DFT results

| Compound | Space group | Functional | Bulk modulus [GPa] |
|---|---|---|---|
| rhombohedral Ca2CoIr | R3m | r2SCAN+rVV10 | 41 |
| orthorhombic erbium orthoferrite | - | r2SCAN+U | 199 |
| Y2HfIr2In3 | Amm2 | DFT (r2SCAN) | 101 |
| Co2MnSe6 | C2/m | r2SCAN+rVV10 | 47 |
| tetragonal ScNi4Ge2 | P42/mnm | DFT (r2SCAN) | 166 |
| tetragonal Ta2NiPt | P4mm | DFT (r2SCAN) | 240 |
| Sr2MnWO6 | P21/c | r2SCAN+U | 139 |
| Ni2CuAl3 | P4/mmm | DFT (r2SCAN) | 163 |
| Zr4InAl | C2/m | DFT (r2SCAN) | 101 |
| BaTi8O16 | P-1 | r2SCAN+U | 129 |
| orthorhombic Zr2Pd3Pt3 | Pmmm | DFT (r2SCAN) | 213 |
| cubic CuZnSb | F-43m | DFT (r2SCAN) | 87 |
| triclinic LiSrAl3N4 (strontium lithium nitridoaluminate) | P-1 | DFT (r2SCAN) | 139 |
| Y6Ni2N | P21/c | DFT (r2SCAN) | 66 |
| tetragonal Mn2NiAl3 | P4/mmm | DFT (r2SCAN) | 104 |
| tetragonal La2VIr3P4 | P-4m2 | DFT (r2SCAN) | 158 |
| orthorhombic SrCa2 | Immm | DFT (r2SCAN) | 16 |
| cubic NdRuSn3 | Pm-3n | DFT (r2SCAN) | 98 |
| monoclinic Fe2Pd5Pt5 | C2/m | DFT (r2SCAN) | 217 |
| tetragonal Y8Sn5Sb | I-4 | DFT (r2SCAN) | 64 |
| monoclinic SrSnO3 (strontium stannate) | P21/c | DFT (r2SCAN) | 122 |
| monoclinic Ag5OF5 | C2/m | DFT (r2SCAN) | 66 |
| monoclinic Sr2Pt2In | C2/c | DFT (r2SCAN) | 68 |
| orthorhombic Sc2B3C | Pmm2 | DFT (r2SCAN) | 215 |